Mo(110) surface with a 1/2 ML (2×1) oxygen overlayer in threefold sites, surface Mo atom (bonded to O and 10 Mo, and to S of the adsorbate; 1.1 Å below the adsorbate-free surface's top heavy atom) beside intact adsorbed EtSH, θ = 0.89 nm⁻² / r²SCAN ΔSCF on r²SCAN+rVV10 geometries (remark: its lab check passed, but had no case like this; at best metastable, as a reacted form is lower) / core-level Mo 3d5/2 binding energy (from the Fermi level, calibrated to one measured line) 228.14 eV / core-level Mo 3d5/2 binding-energy shift (relative to the substrate's own line) 0.24 eV / initial-state part of the Mo 3d5/2 shift (relative to the substrate's own line) 0.37 eV / final-state (screening) part of the Mo 3d5/2 shift (relative to the substrate's own line) -0.13 eV